Calculations on the reaction [C6H5N]H* + Hf(NMe2)4 → [C6H5N]Hf(NMe2)3* + HNMe2 (Hf(NMe2)4 = tetrakis(dimethylamido)hafnium) at a full inhibitor layer of aniline (bound by aniline + OH* → C6H6N* + H2O; 3.3 per nm²) on (0001) facet of hexagonal La$_{2}$O$_{3}$ bearing 10.0 hydroxyl (OH) groups per square nanometer (1.20 nm² slab cell, gas phase at 10 Pa) with transition-state theory on r²SCAN+rVV10 (remark: not checked against measurements; a higher saddle may lie on the way; an unconfirmed saddle; other bonds change too; the slab has a lower form; the surface has many forms, and lower ones may exist; the true top may be higher; with estimated vibrations) yield a Arrhenius activation energy of the reaction from the adsorbed state (250 °C) of 1.49 eV, a log10 of the prefactor of the reaction from the adsorbed state in s⁻¹ (250 °C) of 10.5, a log10 of the rate constant of the reaction from the adsorbed state in s⁻¹ (250 °C) of -3.9 and a log10 of the reaction probability per collision (250 °C) of -20.3.